Sn(NMe2)4 adsorbed on amorphous InGaZnO4 with 6.9 OH per nm², coverage 0.86 per nm², intact by ωB97M-V//r2SCAN+rVV10 (remark: not checked against measurements; one small patch, and a learned potential made the glass; the surface is metastable, as it has a lower form; at best metastable, as a reacted form is lower in r2SCAN+rVV10) → adsorption energy, negative when adsorption is favourable -2.41 eV
GaMe3 adsorbed on Ru(0001), with a full layer of H in fcc hollows, coverage 0.99 per nm², intact by vdW-DF2 (remark: not checked against measurements) → adsorption energy, negative when adsorption is favourable -0.46 eV
β-phase Si3N4(0001) with mixed surface termination, 6.0 NH2 plus 6.0 NH per nm², etch step (*N)2(*NH)Si(NH2) + SF4(g) → (*N)2(*NH)SiF + SF3(NH2)(g) (SF4 replacing NH2), 1.50 nm² cell by r2SCAN+rVV10 → QTAIM charge of the reacting Si atom in the transition state 3.22 e, QTAIM charge of the reacting N atom in the transition state -1.40 e, QTAIM charge of the reacting S atom in the transition state 2.21 e, QTAIM charge of the reacting F atom in the transition state -0.78 e
HfO2 in the tetragonal P42/nmc phase, clamped to the polar phase's (101) plane at -1% biaxial strain, in its own lowest orientation by GGA-PBEsol (remark: the same calculation in r2SCAN+rVV10 missed its lab check; functionals disagree widely) → one third of the trace of the static dielectric tensor at fixed strain 64.0, static relative permittivity perpendicular to the film plane, strain held fixed, 4-fold axis inclined about 45° to the normal 60.3, minimum principal value of the static relative permittivity tensor at fixed strain 17.8, intermediate principal static dielectric constant (strain-clamped) 78.1, largest principal static dielectric constant at fixed strain 96.1